DFT results

ruthenium (P63/mmc), atomic bromine adsorbed on the (0001) surface, A step (close-packed, square microfacet) of the unreconstructed stepped (01-19) surface, 10.5 Å mean terrace width, A/B steps alternating, 1 Br every 8.1 Å along the step by PBEsol (remark: the same calculation in r2SCAN+rVV10 missed its lab check) => E_terrace − E_step (total energies at the most stable site of each kind, positive if the step is preferred) 0.16 eV, change in step line energy upon Br segregation from the terrace to the step edge -19 meV/Å, dilute-limit Boltzmann estimate of log10(best step site occupancy/best terrace site occupancy) at 25 °C 2.7, dilute-limit Boltzmann estimate of log10(best step site occupancy/best terrace site occupancy) at 200 °C 1.7, dilute-limit Boltzmann estimate of log10(best step site occupancy/best terrace site occupancy) at 400 °C 1.2